DFT results

* β-Si3N4(0001) with NH2 and NH coverages of 6.0 and 6.0 nm⁻², band of the rock of CH3 bonded to Si (the 3rd highest in wavenumber of 3 such; 2 modes per cell) at the reacting site after the step N-H* + SiMe3Cl → N-SiMe2Cl* + CH4, 1.5 nm² cell: r2SCAN+rVV10 (remark: such values missed their lab check in r2SCAN+rVV10; the product may have lower forms) intensity-weighted centroid of the harmonic frequencies 702 cm⁻¹
* a-InGaZnO (In:Ga:Zn = 2:1:1), O atom (bonded to 1 In, 1 Ga and 2 Zn; 3.24 Å from the defect) at an O vacancy (charge +2; the missing O was bonded to 1 In and 2 Ga; nearest metals In at 2.0 Å, Ga at 2.6 Å, Ga at 2.7 Å, Zn at 3.1 Å and Zn at 3.3 Å): HSE06 on r2SCAN geometries (remark: such values missed their lab check; a learned potential made the glass) ¹⁷O quadrupole coupling constant (C_Q) 2.75 MHz
* RuCl2(OH) → RuCl2 + OH (gas phase): r2SCAN-D4//ωB97X-D3(BJ) (remark: not checked against measurements; a ground state's spin is unsure) bond dissociation energy (BDE) at 0 K 2.76 eV
* the gas-phase reaction Al(Me-amd)(C2H5)2 → Al(Me-amd)(C2H5) + C2H5, Me-amd: N,N'-dimethylacetamidinate: r2SCAN+rVV10//PBE0-D3(BJ) (remark: not checked against measurements) enthalpy change for the reaction at 298 K 300.9 kJ mol⁻¹
* a free-standing (100) film of 6 cation layers cut from monoclinic (P21/c) Hf0.5Zr0.5O2, Hf and Zr in alternate planes, with 1 HCl taken up on each face per 27 Å² cell: r2SCAN+rVV10 (remark: not checked against measurements; sensitive to the arrangement of H) mean bond length in cation plane 1 from the higher-E_vac surface 2.139 Å, mean bond length in cation plane 2 from the higher-E_vac surface 2.133 Å, mean bond length in cation plane 3 from the higher-E_vac surface 2.135 Å, mean bond length in cation plane 4 from the higher-E_vac surface 2.134 Å, mean bond length in cation plane 5 from the higher-E_vac surface 2.133 Å, mean bond length in cation plane 6 from the higher-E_vac surface 2.142 Å
* Cr-substituted AlN in the zinc blende structure, with a Cr cation site fraction of 33.3%, stress-free, one quasi-random Al32Cr16N48 cell: HSE06 on r2SCAN+rVV10 geometries (remark: this method missed its lab check; an electronic state is unsure; a structure has almost no gap, so the k-mesh may be too coarse) calculated band gap (counting any defect levels) 0.57 eV
* Si(111), with one H on each top Si atom, band of the symmetric C-H stretch of CH3 bonded to C (3 modes per cell) at the reacting site after the step Si-H* + Hf(NEtMe)4 → Si-Hf(NEtMe)3* + HNEtMe, 1.2 nm² cell: r2SCAN+rVV10 (remark: the product may have lower forms) average length of the bonds undergoing the stretching vibration 1.094 Å, longitudinal Cartesian force constant between the bonded atoms 29.7 eV/Å²
* pre-reaction complex of the gas-phase addition MoOCl4 + BH3 → MoH(BH2O)Cl4, singlet: ωB97X-D3(BJ) ΔS with respect to the free reactants at 298 K and 1 bar -142.1 J/(mol K), length of the additional Mo-B bond between the two reactants 2.69 Å, Mayer bond index of the additional Mo–B bond joining the two reactants 0.21, length of the additional Cl-B bond between the two reactants 1.86 Å, Mayer bond index of the additional Cl–B bond joining the two reactants 0.82, net Hirshfeld charge on the first reactant moiety 0.12 e